DFT results

interstitial O in amorphous In-Ga-Zn oxide (In:Ga:Zn = 4:1:1), at a site where it rests at charge 0 as a peroxide ion, with O bonded to Ga at 2.00 Å, In at 2.26 Å, Zn at 2.30 Å, and O bonded to Zn at 1.99 Å, Ga at 2.03 Å, In at 2.28 Å | hybrid DFT (HSE06) (remark: a learned potential made the glass; not checked against measurements, and a related check on crystals missed; one site in one model; includes a lasting rearrangement of the glass) | (2-/0) defect level above the top of the valence band: 1.33 eV
vacuum-separated ZrO2 (001) slab containing 6 cation planes and constructed from the non-centrosymmetric orthorhombic structure (space group Pca2_1), c-axis polarization, 1×2 cell (53 Å²) containing 1 O vacancy and 1 Ba in place of Zr, the dopants in the outermost cation plane on the P− side, with 2 OH⁻ adsorbed on P+ and 2 H⁺ on P− | r2SCAN+rVV10 (remark: this method missed its lab check; includes a lasting rearrangement of the host) | barium segregation energy from the film interior, negative if favorable: -2.472 eV per Ba
bare Ni(111), ordered monolayer of the phosphonic acid C12H27O3P (R-PO(OH)2 → RPO3* + H2, R = dodecyl) | BEEF-vdW on rev-vdW-DF2 geometries (remark: not checked against measurements; a small difference, which magnifies errors) | ΔE per added molecule (3.21 → 3.85 molecules/nm², ΔE < 0 favorable): 0.8 eV | ΔE per added molecule (3.85 → 4.81 molecules/nm², ΔE < 0 favorable): -1.2 eV
amorphous InGaZnO4 (cooled at 3 K/ps), O atom (bonded to 1 In, 2 Ga and 1 Zn; to 1 In, 1 Ga and 1 Zn without the defect; 3.62 Å from the defect) at an O vacancy holding one H (charge -1; as H on metal; the missing O was bonded to 1 In, 1 Ga and 2 Zn; nearest metals Zn at 1.3 Å, Ga at 1.9 Å, Zn at 1.9 Å, In at 2.6 Å and Ga at 3.2 Å) | DFT (r2SCAN) (remark: not checked against measurements; a learned potential made the glass; it may ionize in a larger cell; metals trap two of the electrons, and in HSE06 such forms are almost never as stable as charge +1; without the cell's charged background, about 0.2 eV higher per unit of positive charge; with the core hole its sign may differ) | initial-state ΔBE(O 1s) vs. the O mean in the defect-free film: 0.38 eV | O 1s binding energy shift in the initial-state approximation, relative to the same atom without the defect: 0.11 eV
hydroxylated anatase TiO2(001) surface (4.7 terminal OH/nm²), O atom (bonded to C and Si, and to Ti of the surface; one of 2 alike) of intact adsorbed Si(nPr)(OMe)3, θ = 0.78 nm⁻² | r2SCAN on r2SCAN+rVV10 geometries (remark: the real surface's full reconstruction is left out) | ground-state Bader charge of O: -1.32 e | q_Bader(O) with the core hole (hole charge included): -0.79 e | core-hole-induced increase in the adsorbate's Bader electron count (overestimates CT): 0.22
interstitial H inside the layer in free-standing monolayer GaSe | r2SCAN+rVV10 (remark: one charge is never the lowest in HSE06 (negative U); such values missed their lab check) | (0/+) defect level above the top of the valence band: 1.54 eV | (0/+) defect level below the bottom of the conduction band: 1.05 eV | vacuum-aligned ε(+1/0): -4.54 eV | (-/0) defect level above the top of the valence band: 1.14 eV | (-/0) defect level below the bottom of the conduction band: 1.45 eV | vacuum-aligned ε(0/-1): -4.94 eV
alpha-BeO, interstitial H, μ_tot(q = 0) = 1 μB, μ_tot(q = -1) = 0 μB | DFT (r2SCAN) (remark: one charge is never the lowest (negative U); such values missed their lab check) | relaxation energy in charge state 0, from the equilibrium geometry of charge state -1: 2.29 eV | mean number of phonons emitted (Huang–Rhys factor) on relaxing in charge state 0 from the charge -1 geometry: 24 | effective vibrational quantum ħΩ at charge 0 along the generalized coordinate Q between charge states 0 and -1: 91 meV | relaxation energy in charge state -1, from the equilibrium geometry of charge state 0: 2.48 eV | mean number of phonons emitted (Huang–Rhys factor) on relaxing in charge state -1 from the charge 0 geometry: 24 | effective vibrational quantum ħΩ at charge -1 along the generalized coordinate Q between charge states 0 and -1: 98 meV
clean, distorted cubic TaN(100) surface, C atom (bonded to H, O and 2 C) of intact adsorbed AlMe2(OiPr), θ = 0.65 nm⁻² | r2SCAN ΔSCF on r2SCAN+rVV10 geometries (remark: not checked against measurements; the thin slab distorts; the surface is metastable, as it has a lower form; the slab is probably too thin, so it may be 0.4 eV off; the hole is probably overscreened in this small cell) | core-level C 1s binding-energy shift (relative to C bonded to H, O and 2 C in gaseous AlMe2(OiPr), after adding the adsorbate-free surface's work function): -1.18 eV | final-state (screening) part of the C 1s shift (relative to C bonded to H, O and 2 C in gaseous AlMe2(OiPr), after adding the adsorbate-free surface's work function): -1.89 eV
Ga-Zn-O in the amorphous phase (Ga:Zn at. ratio 1:1), O atom (bonded to 1 Ga and 3 Zn; 2.78 Å from the defect) at an O vacancy (charge +2; the missing O was bonded to 2 Ga and 2 Zn; nearest metals Ga at 1.9 Å, Zn at 2.2 Å, Zn at 2.3 Å, Ga at 3.3 Å and Zn at 3.6 Å) | DFT (r2SCAN) (remark: such values missed their lab check; a learned potential made the glass; includes a lasting rearrangement of the glass) | electric quadrupole coupling constant C_Q of the O-17 nucleus: -4.58 MHz | EFG tensor asymmetry: 0.85
In-Ga-O in the amorphous phase (In:Ga at. ratio 2:1), O atom (neighbours Ga at 1.88 Å (which has 5 O), In at 2.11 Å (6 O), In at 2.11 Å (6 O); 3.14 Å from the defect) at interstitial H (charge -1; as H on metal; nearest metals In at 1.8 Å, Ga at 2.5 Å, Ga at 2.8 Å, Ga at 2.9 Å and Ga at 3.0 Å) | r2SCAN ΔSCF (remark: not checked against measurements; a learned potential made the glass; usually not the lowest form at this charge; includes a lasting rearrangement of the glass; without the cell's charged background, about 0.2 eV higher per unit of positive charge) | ΔBE(O 1s) relative to the O mean in the defect-free film: -0.44 eV
cubic Au in Fm-3m, interstitial F, most favorable position, F 4-fold coordinated by Au, with respect to F in gaseous F2 | r2SCAN+rVV10 on rescaled r2SCAN geometries (remark: not checked against measurements) | solution energy without ZPE correction: -0.16 eV | heat of solution with the ZPE correction calculated in r2SCAN: -0.14 eV
zinc-blende GaP in F-43m, vacancy of P, net spin 0 μB at charge +3 and 1 μB at charge +2 | HISS (remark: one charge is never the lowest (negative U); such values missed their lab check) | Eem for electron capture at q = +3 (vertical, if radiative): 1.71 eV | E_opt (vertical), electron photoionization to the conduction band from charge +2: 2.52 eV | vertical valence-band-to-defect transition energy, initial charge +3: 0.83 eV
HfO2 in Pca21, W on Hf's site, charge -3, spin 1/2, about C1 symmetry, nucleus: Hf with 7 O at 2.06 to 2.20 Å, 3.48 Å from the atom with the most spin | hybrid DFT (HSE06) (remark: hardly checked against measurements for such a metal; the electron may be partly the host's own; the isotropic part lacks core polarization) | hafnium-177 hyperfine interaction tensor eigenvalue closest to zero: 11.7 MHz | principal component of A(¹⁷⁷Hf) with the second-largest magnitude: 12.2 MHz | hafnium-177 hyperfine interaction tensor eigenvalue farthest from zero: 13.1 MHz
aqueous conversion of [Ag(C2H3O2)(OH)]⁻ (linear, singlet, ligand bound by 1 carboxyl O) to [Ag(C2H3O2)(OH)(H2O)]⁻ (T-shaped, singlet, ligand bound by 1 carboxyl O), balanced by liquid water; ligand, in any protonation state: acetate | LC-ωPBE-D3(BJ)/SMD//B3LYP-D4 with no outer waters (remark: not checked against measurements) | standard ΔG at 25 °C: 26.7 kJ/mol
ferroelectric NbLiO3 in R3c, interstitial K | DFT (r2SCAN) (remark: a lower state may be missing; the guest may have taken a host atom's site) | no. of unpaired e⁻ (charge +1): 0.0
silicon (111) surface terminated with one OH group per outermost atom, band of the O-H stretch of OH bonded to Si (3 modes per cell) at the reacting site after the step O-H* + HfCl4 → O-HfCl3* + HCl, A_cell = 1.2 nm² | rev-vdW-DF2 (remark: not checked against measurements; an idealized termination; the product may have lower forms) | surface-normal component of the infrared intensity per cell: 42 km/mol
clean (10-10) surface of β-Si3N4, O atom (bonded to C) of intact adsorbed CO, θ = 0.76 nm⁻² | HSE06 ΔSCF on r2SCAN+rVV10 geometries (remark: its lab check passed, but had no case like this; a bond of the surface opens; less sure, as electrons probably drifted into a level that the hole pulls down) | BE(O 1s) relative to E_vac of the surface prior to adsorption (single-line experimental calibration): 537.27 eV
Ga-Zn-O in the amorphous phase (Ga:Zn at. ratio 1:5), O atom (bonded to 4 Zn at 1.94 to 2.16 Å), defect-free, melt-quenched sample 3 | r2SCAN with semicore states (remark: such values missed their lab check; a learned potential made the glass) | electric quadrupole coupling constant C_Q of the O-17 nucleus: 2.04 MHz
the aqueous cleavage of the Si-N bond of SiF2-NH in the ring SiF2NH(SiH2NH)2 (a cluster model of silicon nitride) by water (helped by H3PO4), 3 further explicit waters, etchant at 1 mol/L, an alternative to the lowest path found, associative path | ωB97M-V/SMD//B3LYP-D4 (remark: this method missed its lab check; the vibrations don't confirm a saddle; ωB97M-V's Si-N barriers are far below those from measured etch rates) | Δ‡G at 25 °C (greatest increase from the reactants or any preceding local minimum): 77.0 kJ/mol
carbon-doped BP (F-43m) with a dopant concentration of 6.7×10²⁰ atoms/cm³ (1.56% of the boron replaced), periodic neutral impurities, r2SCAN lattice of the undoped host, spin-orbit coupling neglected | TASK on r2SCAN geometries (remark: not checked against measurements) | electron Fermi energy (EF − Ec) from the unperturbed host band structure at the same carrier concentration: 0.199 eV | DOS at the Fermi level in the rigid-band approximation (undoped host, same electron density): 4.9e+21 per eV per cm³
alpha-Al2O3 in R-3c, H–Si defect pair (H_i–Si_Al), total magnetic moment 1 μB for q = -1 and 0 μB for q = -2, metastable configuration at q = -2 | DFT (r2SCAN) (remark: such values missed their lab check) | relaxation energy in charge state -1, from the equilibrium geometry of charge state -2: 1.71 eV | mean number of phonons emitted (Huang–Rhys factor) on relaxing in charge state -1 from the charge -2 geometry: 23 | effective vibrational quantum ħΩ at charge -1 along the generalized coordinate Q between charge states -1 and -2: 67 meV | relaxation energy in charge state -2, from the equilibrium geometry of charge state -1: 1.56 eV | mean number of phonons emitted (Huang–Rhys factor) on relaxing in charge state -2 from the charge -1 geometry: 22 | effective vibrational quantum ħΩ at charge -2 along the generalized coordinate Q between charge states -1 and -2: 64 meV
the reaction SiCl2N(CH3)2* → SiClN(CH3)2* + Cl* on Ni/Si-terminated NiSi(010) (axes b < a < c) | harmonic transition-state theory on optB88-vdW//rev-vdW-DF2 (remark: the same calculation in rev-vdW-DF2 missed its lab check on barriers; the barrier may be too low, as DFT didn't follow the whole path) | log10 of the forward rate constant in s⁻¹ at 200 °C: 9.6 | log10 of the forward rate constant in s⁻¹ at 300 °C: 10.1 | log10 of the forward rate constant in s⁻¹ at 400 °C: 10.4 | log10 of the reverse rate coefficient in s⁻¹ per surface site at 300 °C, for unit coverages of the reacting species: 3.2
diamond (C), vacancy–Be defect pair (V_C–Be_C), μ_tot(q = +1) = 1 μB, μ_tot(q = 0) = 0 μB | HISS | ΔQ (+1/0): 0.68 amu^½ Å | ΔR_max between charge states +1 and 0: 0.17 Å
bare Ir(111), F atom (bonded to S; F-S 1.67 Å; one of 2 alike) of intact adsorbed SF4, coverage 0.98 per nm² | r2SCAN ΔSCF on r2SCAN+rVV10 geometries (remark: not checked against measurements; at best metastable, as a reacted form is lower) | ΔEB(F 1s) + Φ(adsorbate-free surface), relative to gaseous SF4 F bonded to S at 1.66 Å: -2.48 eV | initial-state part of the F 1s shift (relative to F bonded to S in gaseous SF4, F-S 1.66 Å, after adding the adsorbate-free surface's work function): 0.53 eV | final-state (screening) part of the F 1s shift (relative to F bonded to S in gaseous SF4, F-S 1.66 Å, after adding the adsorbate-free surface's work function): -3.01 eV